Computed values

| crystal | symmetry | observed | theory | bulk modulus K [GPa] |
|---|---|---|---|---|
| AgAlSnS4 | I-4 | - | DFT (LDA) | 40 |
| Zn₂HfO₄ | Imma, No. 74 | - | DFT-PBEsol | 158 |
| PbB2SiO6 | R-3 | - | MACE-MPA-0 (machine-learned potential) | 143 |
| Mg3Sc3Zn2Al | P-62m | - | DFT-PBEsol | 64 |
| CaNbSbO₆ | Cm, No. 8 | - | MACE-MPA-0 (machine-learned potential) | 82 |
| CaNiAu | Imma, No. 74 | - | DFT-PBEsol | 103 |
| Al₈Ga | I4/mmm, No. 139 | - | DFT-PBEsol | 78 |
| CdHg₆Te₇ | R3m, No. 160 | - | DFT-PBEsol | 42 |
| LaCuGa2Al4 | P4/mmm | - | DFT-HSE06 | 84 |
| ScGaAl2N4 | R3m | - | SOGGA | 181 |
| LuInGa | P6̄m2, No. 187 | - | DFT-HSE06 | 68 |
| TiTa₂SiC₄ | P3m1, No. 156 | - | DFT-HSE06 | 209 |
| Pb3SiGe4 | Pmm2 | - | DFT-PBEsol | 48 |
| InAl₅As₄Bi₂ | P3m1, No. 156 | - | PET-OMAD-S (machine-learned potential) | 54 |
| HfNb₂Mo₃ | P4/mmm, No. 123 | - | DFT-PBEsol | 207 |
| HfZr₂NiRu₂ | I4mm, No. 107 | - | DFT-PBEsol | 186 |
| SrAl₂TiO₆ | R3̄, No. 148 | - | DFT-PBEsol | 122 |
| SrYAgSe₃ | Cmcm, No. 63 | - | DFT-PBEsol | 50 |
| In5Cl2Br3 | C2/m | - | DFT-PBEsol | 21 |
| ScYO3 | R-3 | - | DFT-PBEsol | 164 |
| TiNbMo₂ | Fm3̄m, No. 225 | - | PET-OMAD-S (machine-learned potential) | 180 |
| Pd₂PtCu | P4/mmm, No. 123 | - | DFT-HSE06 | 183 |
| Ti2PtAuIn2 | P-6m2 | - | DFT-HSE06 | 132 |
| Cd₃ZnHgSe₃Te₂ | Cm, No. 8 | - | MACE-MPA-0+D3(BJ) (machine-learned potential) | 44 |
| K₂Sr₂AsP | P4̄m2, No. 115 | - | PET-OMat-S (machine-learned potential) | 25 |
| ZnSiO3 | R3c | ZnSiO3 (ilmenite): bulk modulus 216 GPa (K' assumed 4, static compression XRD) | DFT-HSE06 | 263 |
| RuRhP | F4̄3m, No. 216 | - | DFT-r2SCAN | 253 |
| CaZrBi₂ | R3̄m, No. 166 | - | DFT-HSE06 | 53 |
| Ti₃Co₂IrAl₆ | Cmmm, No. 65 | - | PET-OMat-S (machine-learned potential) | 134 |
| Rb₂K₂BeAs₂ | R3̄m, No. 166 | - | HISS | 16 |
| AgInI₄ | I4̄, No. 82 | - | MACE-MPA-0 (machine-learned potential) | 5 |
| Cs₂GaF₅ | P4/mmm, No. 123 | - | PET-MAD-S 1.6 (machine-learned potential) | 28 |